{"formula": "MnSnN2", "sg": "I-42d, No. 122", "xc": "PET-OMat-S (machine-learned potential)", "remark": "not the ground state", "formation enthalpy [eV/atom]": 0.1}
{"formula": "Nb2TaMo", "sg": "Cmm2", "xc": "MACE-MPA-0 (machine-learned potential)", "formation enthalpy [eV/atom]": 0.0}
{"formula": "RuCu4Al3", "sg": "P3m1, No. 156", "xc": "HSE", "remark": "doubtful: it includes the strain energy of another functional's geometry", "formation enthalpy [eV/atom]": 0.0}
{"formula": "PdNi3Si4", "sg": "Amm2, No. 38", "xc": "GGA-PBEsol", "formation enthalpy [eV/atom]": -0.5}
{"formula": "Mg3SSe2", "sg": "P3m1", "xc": "r²SCAN", "formation enthalpy [eV/atom]": -1.5}
{"formula": "Sr3PbS4", "sg": "Pmmm, No. 47", "xc": "r²SCAN+rVV10", "remark": "doubtful: it includes the strain energy of another functional's geometry", "formation enthalpy [eV/atom]": -2.1}
{"formula": "SnPbGe2Si8", "sg": "P1, No. 1", "xc": "TM", "remark": "doubtful: it includes the strain energy of another functional's geometry", "formation enthalpy [eV/atom]": 0.1}
{"formula": "Hf2GaC", "sg": "P63/mmc, No. 194", "xc": "r²SCAN", "formation enthalpy [eV/atom]": -0.9}
{"formula": "ScSb3Se2Te4", "sg": "Pm, No. 6", "xc": "r²SCAN+D3(BJ)", "formation enthalpy [eV/atom]": -0.6}
{"formula": "Ti2PtNiCu2Al2", "sg": "P-4m2, No. 115", "xc": "DFT-LDA", "remark": "doubtful: it includes the strain energy of another functional's geometry", "formation enthalpy [eV/atom]": -0.6}
{"formula": "MoPd3", "sg": "I4/mmm", "xc": "r²SCAN", "formation enthalpy [eV/atom]": 0.0}
{"formula": "BaSrMgAs2", "sg": "Cmc21, No. 36", "xc": "optB88-vdW", "remark": "doubtful: it includes the strain energy of another functional's geometry", "formation enthalpy [eV/atom]": -1.2}